First-principles data

r2SCAN+rVV10 run on single tungsten adatom at the B-type step edge, with its triangular microfacet, on aluminum (111) (remark: the adatom is metastable, as it's lower once it enters or rearranges the surface; the adatom is partly embedded, or the surface buckles under it) finished: first-neighbor distance to Al at the foot of the step = 2.48 Å, absolute Hirshfeld spin moment at the foot of the step = 0.00 μB